Simulation summary

Formula, Space group, System, Functional, Remark, Result, lab value
CaFeNiSi2, I-4m2, -1% biaxial strain in the (001) plane, r2SCAN-L, -, computed energy band gap 0.00 eV, -
Cu2SnSb, No. 187, -, PET-OMat-S (machine-learned potential), -, "elastic constant C44 32.79 GPa; VRH Poisson's ratio 0.347; v_L (polycrystal) 3.717 km/s; speed of sound (shear waves, polycrystal) 1.800 km/s; θ_D from elastic constants 223.8 K", -
ordered In0.75Ga0.25Se0.75S0.25, No. 8, +2% biaxial strain in the (100) plane, r2SCAN meta-GGA, -, computed E_g^dir 0.685 eV, -
ordered Ga0.5Al0.5Te, No. 187, -, rev-vdW-DF2, without LO-TO splitting, ω_max(Γ) 426 cm⁻¹, -
Ga2Al4P5As, No. 8, "+3% biaxial strain in the (001) plane, other dimensions held", mBJ, -, hole effective mass (harmonic mean over directions) 0.358 m_0, -
RbAlP, No. 12, on the lattice of RbInP, PET-MAD-S 1.6 (machine-learned potential), -, K_0 16 GPa, -
Ba2Cu4Sn3Bi, No. 115, -2% biaxial strain in the (100) plane, HSE06 hybrid DFT, -, cell volume per atom 23.8 Å3/atom, -
MoPd, No. 166, -, MS2, doubtful: it includes the strain energy of another functional's geometry, energy relative to the Pmma phase 139.6 meV atom⁻¹, -
NaAlSiO4, No. 82, -, vdW-DF2, -, computed energy band gap 4.60 eV, -
TiZnAl, No. 194, +2% uniaxial strain along [1-100], r2SCAN meta-GGA, -, cell volume per atom 15.5 Å3/atom, -
CaPdPb4, No. 63, -, r2SCAN meta-GGA, -, cell volume per atom 27.8 Å3/atom, -
Mg4AlSe5, No. 139, -, r2SCAN meta-GGA, -, cell volume per atom 20.4 Å3/atom, -
PbLaAgSe3, P21/m, -, DFT (PBEsol), -, average electron effective mass 0.54 m_0, -
FeCu3, Cmcm, -, PET-OMat-S (machine-learned potential), doubtful, K_0 140 GPa, -
Pd9CuSn2, No. 123, +2% uniaxial strain along [110], r2SCAN meta-GGA, -, cell volume per atom 15.5 Å3/atom, -
Hf2TiPd2Ni2Sb4, No. 6, at 8 GPa, SG4, -, density of states within about 0.4 eV of the Fermi energy 0.400 states/eV per atom, -
MnCoNi4, No. 47, -, MEAM (force field), without LO-TO splitting, ω_max(Γ) 309 cm⁻¹, -
Cu2PbS2Te, No. 44, -, DFT (PBEsol), doubtful, density of states within about 0.2 eV of the Fermi energy 0.732 states/eV per atom, -
Pb5GeO8, No. 2, +1% biaxial strain in the (001) plane, rev-vdW-DF2, -, cell volume per atom 16.5 Å3/atom, -
Ag2Ni, No. 164, -, vdW-DF2, -, cell volume per atom 17.3 Å3/atom, -
Ga5Al3N4As4, R3m, -, PET-OMAD-S (machine-learned potential), -, cell volume per atom 16.4 Å3/atom, -
MgTi2B6, No. 191, -, DFT-LDA, -, density of states within about 0.2 eV of the Fermi energy 0.197 states/eV per atom, -
B2 ruthenium monosilicide, -, -, r2SCAN meta-GGA, -, D_calc 8.645 g cm⁻³; average distance from each atom to its closest neighbor 2.526 angstrom; lattice parameter along the a axis 2.917 angstrom; closest interatomic contact involving ruthenium 2.526 angstrom, "density = 8.5 g/cm³ (β, B2), a = 2.9 Å (α, CsCl type)"
Al2Si2TeSe, P2/m, -, optB88-vdW, -, computed E_g^dir 1.343 eV, -
Ga3Al2AsNP3, No. 20, +1% biaxial strain in the (001) plane, r2SCAN meta-GGA, -, lattice parameter along the a axis 5.367 angstrom; b-axis lattice constant 26.36 angstrom; c-axis lattice parameter 5.262 angstrom; D_calc 3.971 g cm⁻³; average distance from each atom to its closest neighbor 2.178 angstrom; minimum first-shell distance around As 2.451 angstrom, -
Sr2MnReO6, No. 225, -, DFT (PBEsol), doubtful, magnetization M 0.17 Bohr magnetons per atom, "Sr2MnReO6 (double perovskite, P21/c): saturation moment per atom = 0.28 μB (4.2 K, at 5 T)"
Ti6CrAl5, No. 10, -, r2SCAN meta-GGA, -, ΔH_f -0.33 eV/atom, -
TlSeO2F, No. 11, -, HSE06 hybrid DFT, -, computed energy band gap 3.89 eV, -
In5GaAlP7, R3m, +2.4% biaxial strain in the (0001) plane, r2SCAN meta-GGA, -, average electron effective mass 0.12 m_0, -
Cr7Ge, No. 200, -1% biaxial strain in the (111) plane, HSE06 hybrid DFT, -, computed energy band gap 0.00 eV, -
MnZnS2, P3m1, spins ferromagnetic, r2SCAN meta-GGA, -, lattice parameter along the a axis 3.885 angstrom; c-axis lattice parameter 6.393 angstrom; D_calc 3.664 g cm⁻³; average distance from each atom to its closest neighbor 2.361 angstrom, -
C14H20CuF12N2O2, No. 13, at 1.5 GPa, DD-RSH-CAM, -, largest single-site spin moment (m_max) 0.870 μ_B, -